Pt₂B [Pnnm], at 4 GPa | r²SCAN | calculated bandgap 0.00 eV
KCuF₆ [R3̄] | PET-MAD-S 1.6 (machine-learned potential) | compression modulus 24 GPa